formula	space group	system	method	remark	result	experiment
tetragonal magnesium dicarbide (MgC2)	P4_2/mnm, No. 136	+0.75% biaxial strain in the (110) plane	r2SCAN	-	mean electron mass 0.43 electron masses	-
Au2BrI	-	sheet	MS2	doubtful	electron affinity 5.10 eV	-
trigonal Hg6STe5	P3m1, No. 156	-	LDA	-	energy of formation -0.16 eV per atom	-
monoclinic vanadium(IV) oxide (VO2)	P2_1/c, No. 14	-	LDA	-	calculated band gap 0.00 eV	band gap 0.7 eV (300 K)
orthorhombic IrCoRhV	Pmmm, No. 47	+0.8% biaxial strain in the (001) plane	PET-OMat-S (machine-learned potential)	-	energy relative to the unstrained cell 2.215 meV/atom; mean in-plane stress, positive in tension 3.345 GPa	-
alpha-krypton(II) fluoride	-	-	vdW-DF2	doubtful	hole mass (harmonic mean over directions) 4.431 m_e	-
orthorhombic CdAu2SiS2Se2	Fmm2, No. 42	-	PBEsol	doubtful	lattice constant c 11.22 Å	-
tetragonal In2Ir2Ca	I4/mmm, No. 139	started as I4/mmm	LDA	-	density of states within about 0.2 eV of the Fermi level 0.437 states/eV per atom	-